crystal & case & method & remark & kinetic isotope effect on the forward rate, hydrogen over deuterium (at 125 °C) & kinetic isotope effect on the forward rate, hydrogen over deuterium (at 400 °C) \\
\hline
As DB (backed by 2 Ga) near the Al2O3/GaAs(001) interface (As-terminated GaAs) & 0.7 Å into the GaAs from interface 1, the upper As-terminated (001) face of GaAs against Al2O3, total charge 0, reaction: As-H + H′2 → As-H′ + HH′ & r2SCAN + harmonic transition-state theory & one path at one site in one model; an end point may not be fully relaxed; more than one step, with one saddle converged; only H's modes are counted, with one too many at the saddle; no tunnelling; not checked against measurements & 2.2 & 1.4 \\